r²SCAN gives the (11-20) surface of Er3CuGa2Al3 in P-62m a surface energy per unit area of 1.43 J/m2.

r²SCAN predicts that the neutral O vacancy in BeNa₂O₄Si in P2₁/c, No. 14 has a net moment change per monovacancy (ΔM_vac) of 0.00 Bohr magnetons.

r²SCAN gives In2IrO6 in P321 an E_f of -1.32 eV/atom.

r²SCAN+U predicts that the (110) surface of inverse spinel NiFe2O4 in Imma has a surface energy per unit area of 1.52 J/m2.

r²SCAN predicts that an Al₆Lu₁₇O₃₆Os(101) slab in P1, No. 1 (remark: may be polar) has a surface energy per unit area of 1.68 J/m2.

r²SCAN+rVV10 gives LaMo₆S₄Se₄ in P1, No. 1 an elongation of the Wulff shape of 1.1, a Wulff shape flatness of 1.03, a fractional area of the dominant set of symmetry-equivalent faces on the Wulff polyhedron of 14 %, a Wulff-averaged surface energy of 0.84 J/m2, an energy of formation of a 5 nm nanocrystal of -0.886 eV/atom and a Wadell sphericity of the Wulff polyhedron of 0.94.

r²SCAN+U+rVV10 predicts that a Ba₃O₅V(110) slab in I4/mcm, No. 140 (remark: may be polar) has a surface energy per unit area of 0.84 J/m2.

G0W0 with spin-orbit coupling gives BeCdP₄Si₂ in I4̄, No. 82 a calculated E_g of 2.23 eV.